Computed values

## pyrite-type PdSe$_{2}$, +1.8% shear strain between [110] and [001]
HSE results
computed E$_{g}$: 0.0 eV
lab value: unstrained PdSe2 (distorted pyrite-type orthorhombic, Pbca): band gap 0.4 eV

## lead mercury telluride PbHg$_{2}$Te$_{3}$ in P-3m1, at 2 GPa
TM results
computed E$_{g}$: 0.0 eV

## C4H4S2 in P21
r²SCAN+rVV10 results
computed E$_{g}$: 2.0 eV

## MnFe2Co4Pt2 in P3m1, -1% biaxial strain in the (0001) plane
HSE results
computed E$_{g}$: 0.0 eV

## Ag7Pt in C2/m
r²SCAN results
computed E$_{g}$: 0.0 eV

## AuSbS2 in Pnma
GW (G0W0@PBE) results
computed E$_{g}$: 1.1 eV

## Ca4BiTe2Br in I4/mmm
vdW-DF-cx results
computed E$_{g}$: 1.4 eV

## intermetallic Ru$_{2}$Ir$_{9}$Co in P4/mmm, -1.2% biaxial strain in the (001) plane
GGA-PBEsol results
computed E$_{g}$: 0.0 eV

## intermetallic PtPdFe$_{3}$ in I4mm
HSE results
computed E$_{g}$: 0.0 eV

## calcium cadmium oxide Ca$_{2}$CdO$_{3}$ in P-3m1
GGA-PBEsol results
computed E$_{g}$: 2.4 eV

## intermetallic Sc$_{5}$PdSn$_{4}$ in P4/mmm
HISS results
computed E$_{g}$: 0.0 eV

## HgSe$_{3}$TeZn$_{3}$ in R3m
PBE0 results
computed E$_{g}$: 1.7 eV

## Bi2WO6 in C2/m
r²SCAN results
computed E$_{g}$: 2.2 eV

## BaSrLaRuO6 in F-43m
r²SCAN results
remark: not the ground state
computed E$_{g}$: 0.9 eV

## O$_{6}$Si$_{2}$Sn in C222, at 5 GPa
optB88-vdW results
computed E$_{g}$: 3.6 eV

## ordered In$_{0.8}$Al$_{0.2}$As in Cm, -1.5% biaxial strain in the (100) plane
r²SCAN results
computed E$_{g}$: 0.5 eV

## U2RhCd8 in P4/mmm
HSE results
computed E$_{g}$: 0.0 eV

## intermetallic Cu$_{3}$Ag in I4/mmm, on the lattice of Cu3In
HISS results
computed E$_{g}$: 0.0 eV

## VMoNi8 in P4/m, +1.6% uniaxial strain along [100]
GGA-PBEsol results
computed E$_{g}$: 0.0 eV

## intermetallic MoPt$_{2}$ in Immm
HSE12s results
computed E$_{g}$: 0.0 eV

## LiO$_{8}$Sb$_{3}$ in P2$_{1}$/c
GGA-PBEsol results
computed E$_{g}$: 1.4 eV

## In3Ga3NSb5 in Pmm2
HSE results
computed E$_{g}$: 0.0 eV

## In4Al2N3Sb3 in P3m1
LAK results
computed E$_{g}$: 0.0 eV

## strontium lead oxide Sr$_{3}$Pb$_{2}$O$_{7}$ in I4/mmm
GGA-PBEsol results
computed E$_{g}$: 0.4 eV